{"formula": "low-density amorphous structure of InGaZnO4 at 5.24 grams per cubic centimetre", "case": "Ga atom (neighbours O at 1.80, 1.83, 1.87 and 1.87 Å; nearest metal Zn at 2.84 Å), defect-free, quenched sample 3", "xc": "LAK ΔSCF on r2SCAN geometries", "remark": "not checked against measurements; a learned potential made the glass", "Ga 2p BE shift vs. mean Ga BE of the defect-free film [eV]": -0.14}
{"formula": "amorphous gallium zinc oxide with an atomic Ga:Zn ratio of 2:1", "case": "Ga atom (with a share of the trapped electrons; neighbours O at 1.91, 2.02 and 2.04 Å; nearest metal Zn at 2.63 Å; 1.41 Å from the defect) at an O vacancy holding one H (charge -1; as H on metal; the missing O was bonded to 2 Ga and 1 Zn; nearest metals Ga at 1.4 Å, Zn at 1.5 Å, Ga at 2.1 Å, Zn at 3.1 Å and Ga at 3.3 Å)", "xc": "HSE06 ΔSCF on r2SCAN geometries", "remark": "not checked against measurements; a learned potential made the glass; metals trap two of the electrons, and in HSE06 such forms are almost never as stable as charge +1; without the cell's charged background, about 0.2 eV higher per unit of positive charge", "Ga 2p BE shift vs. mean Ga BE of the defect-free film [eV]": -0.92}
{"formula": "alpha-GaN", "case": "P substitutional on N adjacent to a N vacancy (PN–VN), charge -1, atom: Ga with 2 N at 1.99 Å, 1 P at 2.29 Å and 1 Ga at 2.49 Å, 1.7 Å from the defect", "xc": "r2SCAN ΔSCF", "remark": "such values missed their lab check, which had only other elements", "ΔEB(Ga 2p) relative to the perfect crystal [eV]": -0.92, "initial-state contribution to the Ga 2p core-level shift relative to the perfect crystal [eV]": -0.36, "screening contribution to the Ga 2p binding-energy shift with respect to the pristine crystal [eV]": -0.56}
{"formula": "amorphous form of Ga2O3", "case": "nearest metal to an H on metal at an O vacancy holding one H (charge -1; with two electrons trapped on metals)", "xc": "r2SCAN ΔSCF", "remark": "not checked against measurements; a learned potential made the glass; without the cell's charged background, about 0.2 eV higher per unit of positive charge; some sites include a lasting rearrangement of the glass; most sites are probably less stable than at charge +1", "average Ga 2p chemical shift at 10 gallium sites from the mean gallium binding energy in the defect-free film [eV]": -0.08, "minimum Ga 2p core-level shift (CLS) across 10 Ga sites, referenced to the mean Ga binding energy in the defect-free film [eV]": -0.51, "XPS binding-energy shift of Ga 2p from the gallium average in the defect-free film (highest value among 10 sites where the probed atom is Ga) [eV]": 0.39, "average Ga 2p binding energy of the 3 sites bonded to 3 O and 1 H minus the average for Ga in the defect-free film [eV]": -0.08, "average Ga 2p binding energy of the 7 sites bonded to 4 O and 1 H minus the average for Ga in the defect-free film [eV]": -0.07}
{"formula": "amorphous In-Ga-Zn oxide (In:Ga:Zn = 1:2:1)", "case": "Ga atom (neighbours O at 1.83, 1.87 and 1.91 Å; H at 1.53 Å; nearest metal Ga at 3.13 Å; 1.53 Å from the defect) at an O vacancy holding one H (charge -1; as H on metal; the missing O was bonded to 1 In, 2 Ga and 1 Zn; nearest metals Ga at 1.6 Å, In at 1.8 Å, Ga at 2.1 Å, Zn at 2.6 Å and Zn at 3.6 Å)", "xc": "HSE06 ΔSCF on r2SCAN geometries", "remark": "not checked against measurements; a learned potential made the glass; metals trap two of the electrons, and in HSE06 such forms are almost never as stable as charge +1; without the cell's charged background, about 0.2 eV higher per unit of positive charge", "Ga 2p BE shift vs. mean Ga BE of the defect-free film [eV]": -0.68}
{"formula": "amorphous Ga-Zn oxide (Ga:Zn = 1:1)", "case": "Ga atom (neighbours O at 1.83, 1.83, 1.84 and 1.87 Å; nearest metal Zn at 3.10 Å; 2.27 Å from the defect) at interstitial H (charge +1; as a hydroxyl; nearest metals Ga at 2.3 Å, Zn at 2.3 Å, Ga at 2.4 Å, Ga at 2.6 Å and Zn at 2.8 Å)", "xc": "LAK ΔSCF on r2SCAN geometries", "remark": "not checked against measurements; a learned potential made the glass; without the cell's charged background, about 0.2 eV higher per unit of positive charge", "Ga 2p BE shift vs. mean Ga BE of the defect-free film [eV]": 0.53}
{"formula": "amorphous In-Ga-Zn-O (In:Ga:Zn = 2:1:2)", "case": "Ga atom (with a share of the trapped electrons; neighbours O at 1.91, 1.96 and 1.99 Å; nearest metal Ga at 2.54 Å; 1.62 Å from the defect) at an O vacancy (charge 0; the missing O was bonded to 1 In and 2 Ga; nearest metals Ga at 1.6 Å, Ga at 1.6 Å, In at 2.7 Å, Ga at 3.2 Å and Zn at 3.3 Å)", "xc": "HSE06 ΔSCF on r2SCAN geometries", "remark": "not checked against measurements; a learned potential made the glass", "Ga 2p BE shift vs. mean Ga BE of the defect-free film [eV]": 0.14}
{"formula": "amorphous In-Ga-Zn-O (In:Ga:Zn = 1:3:2)", "case": "Ga atom (neighbours O at 1.81, 1.81, 1.85 and 1.94 Å; nearest metal Ga at 2.99 Å; 1.97 Å from the defect) at an O vacancy (charge +2; the missing O was bonded to 2 In and 1 Ga; nearest metals Ga at 2.0 Å, Ga at 2.4 Å, In at 2.4 Å, In at 3.0 Å and Ga at 3.0 Å)", "xc": "LAK ΔSCF on r2SCAN geometries", "remark": "not checked against measurements; a learned potential made the glass; includes a lasting rearrangement of the glass; without the cell's charged background, about 0.2 eV higher per unit of positive charge", "Ga 2p BE shift vs. mean Ga BE of the defect-free film [eV]": 0.71}
{"formula": "amorphous In-Ga oxide (In:Ga = 1:1)", "case": "Ga atom (with a share of the trapped electrons; neighbours O at 1.84, 1.94 and 2.07 Å; nearest metal Ga at 2.45 Å; 1.44 Å from the defect) at an O vacancy (charge 0; the missing O was bonded to 1 In and 2 Ga; nearest metals Ga at 1.4 Å, Ga at 1.6 Å, In at 2.6 Å, In at 3.8 Å and In at 3.9 Å)", "xc": "LAK ΔSCF on r2SCAN geometries", "remark": "not checked against measurements; a learned potential made the glass", "Ga 2p BE shift vs. mean Ga BE of the defect-free film [eV]": -0.15}